At the r2SCAN+rVV10 level, C$_{2}$H$_{3}$CuN$_{4}$S [P2$_{1}$/c] shows a quadrupole coupling size (S) of 37.0 MHz and a highest NQR line (S) of 18.7 MHz.
At the r2SCAN+rVV10 level, La$_{4}$NiBi$_{2}$ [I4/mmm] shows a field gradient Vzz (Ni) of -16.2 ×10²¹ V/m², a field gradient's asymmetry (Ni) of 0.00, a quadrupole coupling size (Ni) of 63.3 MHz, a highest NQR line (Ni) of 31.6 MHz, a field gradient Vzz (Bi) of -9.09 ×10²¹ V/m² and a field gradient's asymmetry (Bi) of 0.00.
According to r²SCAN, La$_{3}$YSc$_{4}$O$_{12}$ [Pm] has a bulk modulus of 170 GPa.
According to r2SCAN+rVV10, MgSnSb [P21/m] has a permittivity at 633 nm (ε1) of 12 and a permittivity at 633 nm (ε2) of 15.
According to r2SCAN+rVV10, TlLa$_{7}$Cl$_{12}$ [R$\bar{3}$] has a mean Bader charge (Tl) of -1.92 e, a mean Bader charge (La) of 1.62 e and a mean Bader charge (Cl) of -0.78 e.
According to HSE, BaAg$_{2}$SiO$_{4}$ [I222] has a calculated least direct gap of 3.24 eV and a calculated band gap with spin-orbit coupling of 2.04 eV.
At the r²SCAN level, the 197Au Mössbauer parameters of MgAgAuAl [F$\bar{4}$3m] shows a quadrupole splitting (Au) of 0.00 mm/s.
At the r2SCAN+rVV10 level, La6GeSb2Te3 [C2/m] shows a states at the Fermi level per eV per atom of its element (La 5d) of 0.58, a states at the Fermi level per eV per atom of its element (La 4f) of 0.083, a states at the Fermi level per eV per atom of its element (Ge 4s) of 0.001, a states at the Fermi level per eV per atom of its element (Ge 4p) of 0.10, a states at the Fermi level per eV per atom of its element (Sb 5s) of 0.002 and a states at the Fermi level per eV per atom of its element (Sb 5p) of 0.078.